Q: What does SCAN give for Sn_{C} in CSi₂ (space group P-3m1) (1/8 substitution)?
A: The mean density of states in a window of roughly ±0.4 eV centred on EF is 0.172 states/eV per atom.

Q: What does r²SCAN give for ordered Ta₀.₂₅Nb₀.₇₅C (space group Pm-3m)?
A: The mean density of states in a window of roughly ±0.4 eV centred on EF is 0.341 states/eV per atom and the energy relative to the composition-weighted average of TaC and NbC in their Fm-3m forms is -1.033 meV/atom.

Task: estimate the GGA-PBEsol result for Pd_{Pt} (site 1 of 3) in tetragonal Pt₃Al (space group P4/mbm) (1/24 substitution).
Answer: mean density of states in a window of roughly ±0.4 eV centred on EF 0.534 states/eV per atom

Task: estimate the RPBE+D3 result for Pb_{Mg} (site 2 of 3) in MgSi (space group P-1) (1/18 substitution).
Answer: mean density of states in a window of roughly ±0.4 eV centred on EF 0.295 states/eV per atom

Q: What does DFT-LDA give for Al_{Ir}× in AlIr (space group R-3m) (supercell of 32 atoms)?
A: The mean density of states in a window of roughly ±0.4 eV centred on EF is 0.528 states/eV per atom.

Task: estimate the r²SCAN result for HfZrTa2Se8 (space group P2/m).
Answer: mean density of states in a window of roughly ±0.4 eV centred on EF 0.383 states/eV per atom

Task: estimate the r²SCAN result for Ti₅V₃Si₈ (space group Cmmm).
Answer: mean density of states in a window of roughly ±0.4 eV centred on EF 0.609 states/eV per atom

Task: estimate the GGA-PBEsol result for a neutral Si vacancy (next to 3 Co and 1 Ni) in V2CoNiSi2 (space group R3m) (24-atom cell) (remark: doubtful).
Answer: mean density of states in a window of roughly ±0.4 eV centred on EF 0.410 states/eV per atom